Crystal	Space group	System	Theory	Result
TaC	Fm-3m	K on Ta's site	DFT (r2SCAN)	Bader charge on K 0.56 e; K site moment, m(K) 0 μB; relaxation volume 7.8 Å³; shortest K-C interatomic distance 2.39 angstrom
Ru	P6₃/mmc	K diffusing by the vacancy mechanism, occupying the Ru lattice site, associated with a missing Ru atom	DFT (r2SCAN)	Bader atomic charge of potassium in the transition-state configuration 0.51 e; transition-state potassium magnetic moment 0 μB; relaxation volume at the saddle point 6.8 Å³; minimum K-Ru distance at the transition state 2.62 angstrom